SiMe3(OEt) adsorbed on amorphous HfO2 with 6.7 OH per nm², coverage 0.84 per nm², intact / HSE06-D3//r2SCAN+rVV10 (remark: not checked against measurements; one small patch, and a learned potential made the glass) / E_ads (negative for stable adsorption): -1.44 eV
amorphous phase of Hf2Si2O5N2, reaction Hf-O + H2O → Hf-OH + H-O of one molecule with one Hf-O bond, mean over 3 typical bonds / r2SCAN+rVV10 (remark: this method missed its lab check on reaction energies; a learned potential made the glass; the search is unsure in glasses with a metal; many such bonds gave no path; at some sites the attacked bond doesn't fully break) / overall reaction energy from the free gas molecule and guest-free glass to the product (negative if downhill): 0.35 eV